Simulation summary

We ran DFT (PBEsol) on the band of the bend of OH bonded to Si (the highest in wavenumber of 3 such; one mode per cell) at the reacting site before the step O-H* + O-Hf(OH)3* → (O)2Hf(OH)2* + H2O (earlier: HfCl4 binds at O-H and loses Cl as HCl, then H2O replaces the grafted group's Cl with OH, releasing HCl (three times)) on amorphous SiO$_2$ with 4.1 OH/nm² (in-plane cell area of 1.5 nm²) (remark: not checked against measurements; one small patch, and a learned potential made the glass) and found that its infrared intensity per cell for polarization perpendicular to the surface is 27 km/mol.